Calculated properties

GFN1-xTB (tight binding) predicts that Al2Ga3P4Sb (R3m) (biaxially strained by -2.25% in the (11-20) plane) has an energy relative to the unstrained cell of 9.437 meV/atom and a mean in-plane stress, positive in tension of -3.016 GPa. MACE-MPA-0 (machine-learned potential) predicts that AgPSe (Pnma) (biaxially strained by +0.8% in the (001) plane) has an energy relative to the unstrained cell of 0.423 meV/atom and a mean in-plane stress, positive in tension of 0.360 GPa. GFN1-xTB (tight binding) gives CoNiSi4 (Pmmn) (-3% biaxial strain in the (100) plane) (remark: doubtful: it relaxed to a cell whose proportions differ from the given one's by over 8%) an energy relative to the unstrained cell of 14.06 meV/atom and a mean in-plane stress, positive in tension of -5.887 GPa. GFN1-xTB (tight binding) predicts that platinum (uniaxially strained by -1.2% along [001]) has an energy relative to the unstrained cell of 0.000 meV/atom and a uniaxial stress, positive in tension of 0.061 GPa.